Calculated properties

According to DFT (r2SCAN), Ba2FInO3 (space group P4/nmm) (under biaxial strain of +1% in the (001) plane) has a strain energy E_s of 1.708 meV atom⁻¹ and an average of the two in-plane principal stresses (tension taken as positive) of 1.551 GPa. At the DFT-PBEsol level, Sc2BiSb5S12 (space group P1) shows a volume per atom of 25.0 Å³ per atom. At the DFT-PBEsol level, Li2PbCl4 (space group C2/m) shows a reciprocal of the direction-averaged inverse hole effective mass of 1.410 m_0, a G_VRH of 5.92 GPa, a Hill Young's modulus E_H of 15.06 GPa, a Poisson's ratio from the Hill-averaged bulk and shear moduli of 0.273 and a v_L (polycrystal) of 2.369 km s⁻¹. At the hybrid DFT (HSE06) level, vanadium monoxide (space group P4/nmm) (+1.5% [100]/[001] shear strain) shows a lowest zone-centre optic mode frequency (negative when imaginary) of 120.9 1/cm. At the DFT (r2SCAN) level, Ba3CaSn2Bi2 (space group Fmmm) shows a mean nearest-neighbour (NN) distance of barium for a coordination number of 12 of 3.716 angstrom. According to mBEEF, the La-Au-Al compound LaAu2Al (space group R-3m) has a DOS within ~0.2 eV of E_F of 0.723 states/eV per atom and an average Fermi velocity of 4.768 10⁵ m/s. According to N12, Hf2NiS4 (hafnium nickel sulfide) (space group Cm) has a heat of formation of -1.32 eV per atom. At the DFT (r2SCAN) level, GaMgSe2Te2Tl (space group C2) (remark: doubtful) shows a reciprocal of the direction-averaged inverse hole effective mass of 0.197 m_0. According to DFT-PBEsol, Ta3RuN4 (space group P-3m1) (on the lattice of Mo3RuN4) has an intrinsic resistivity at 300 K of 48.4 μΩ·cm. At the hybrid DFT (HSE06) level, the V-Mo compound VMo3 (space group Immm) (remark: without LO-TO splitting) shows a highest Γ-point phonon frequency of 303 1/cm. At the HISS level, Ti2Te (space group P63/mmc) shows a volume per atom of 19.5 Å³ per atom. At the DFT-PBEsol level, CaSb2 (space group Cmcm) shows a volume per atom of 27.1 Å³ per atom. According to SOGGA, Au2GeSiZn4 (space group P-6m2) has a volume per atom of 16.5 Å³ per atom. According to Stillinger-Weber (force field), ordered ZnSe0.8Te0.2 (space group I-4m2) (under biaxial strain of -2% in the (100) plane) has a lowest zone-centre optic mode frequency (negative when imaginary) of 51.91 1/cm. According to hybrid DFT (HSE06), the Cr-Rh compound CrRh2 (space group P63/mmc) ((11-20) biaxial strain, ε_∥ = +2%, ε_⊥ = 0) has a DOS within ~0.2 eV of E_F of 0.563 states/eV per atom, a strain energy E_s of 19.75 meV atom⁻¹ and an average of the two in-plane principal stresses (tension taken as positive) of 11.63 GPa. According to mBEEF, the Ti-Hf-Al compound Ti6HfAl (space group P-6m2) (under biaxial strain of +1% in the (0001) plane) has a volume per atom of 17.6 Å³ per atom. At the DFT-PBEsol level, CaMg3AsSe2Cl (space group Immm) shows a v_L (polycrystal) of 5.084 km s⁻¹, a transverse sound velocity v_t of the polycrystalline aggregate of 2.985 km s⁻¹ and a θ_D from elastic constants of 352.6 K. According to DFT-PBEsol, hafnium monosulfide (space group P63/mmc) has a DOS within ~0.4 eV of E_F of 0.325 states/eV per atom. At the DFT-PBEsol level, CsIF (space group I4/mmm) (remark: without LO-TO splitting) shows a highest Γ-point phonon frequency of 252 1/cm. According to DFT (r2SCAN), the Zn-Ag compound Zn3Ag (space group Cmmm) has an intrinsic resistivity at 300 K of 6.3 μΩ·cm. According to SCAN+rVV10, scandium(III) selenide (space group Immm) (uniaxially strained by +1% along [010]) has a volume per atom of 24.4 Å³ per atom. According to DFT (r2SCAN), Cs2Te5 (cesium telluride) (space group C2/m) has a ρ of 4.904 g/cm³, an average distance from each atom to its closest neighbor of 3.139 angstrom, a lattice constant a of 12.30 angstrom, a lattice parameter b of 9.583 angstrom, a lattice constant c of 5.852 angstrom and a β angle of the conventional unit cell of 117.5 °. At the PET-OMat-S (machine-learned potential) level, the Ta-Rh-Ni compound TaRh2Ni (space group P4/mmm) shows a C44 of 149.6 GPa, a Poisson's ratio from the Hill-averaged bulk and shear moduli of 0.290, a v_L (polycrystal) of 5.507 km s⁻¹, a transverse sound velocity v_t of the polycrystalline aggregate of 2.995 km s⁻¹ and a θ_D from elastic constants of 412.7 K. According to OFR2, CaTl2I4 (space group C2/m) (at 1 GPa) has a volume per atom of 37.1 Å³ per atom. According to r2SCAN+D3(BJ), Hf2PSe2 (space group R-3m) has a heat of formation of -1.51 eV per atom. At the DFT-PBEsol level, NiAu2CuSn2 (space group Immm) (at 8 GPa) shows a DOS within ~0.2 eV of E_F of 0.393 states/eV per atom. At the hybrid DFT (HSE06) level, Ta3Ru (space group Fm-3m) (remark: doubtful: it includes the strain energy of another functional's geometry) shows a heat of formation of -0.29 eV per atom. At the MS2 level, the Ag-Cu compound AgCu (space group P63/mmc) shows a DOS within ~0.2 eV of E_F of 0.263 states/eV per atom and an average Fermi velocity of 7.884 10⁵ m/s. According to hybrid DFT (HSE06), the Ca-Ni-Pt-Ga compound Ca2NiPtGa (space group Imm2) (pressure: 6 GPa) has a DOS within ~0.2 eV of E_F of 0.360 states/eV per atom. At the rev-vdW-DF2 level, ScBC (space group P63/mmc) shows a DOS within ~0.2 eV of E_F of 0.126 states/eV per atom. According to vdW-DF2, HfNbSnS6 (space group R3) has a DOS within ~0.2 eV of E_F of 0.274 states/eV per atom. At the AM05+SOC level, LaPtTe (lanthanum platinum telluride) (space group P-6m2) shows a DOS within ~0.2 eV of E_F of 0.720 states/eV per atom and an average Fermi velocity of 3.649 10⁵ m/s.